According to GGA-PBEsol, Pt7Al3 in C2/m has an E_form of -0.77 eV per atom.

According to SevenNet-0 (machine-learned potential), HfGa₂CdO₆ in P-6m2 has an E_form of -1.78 eV per atom.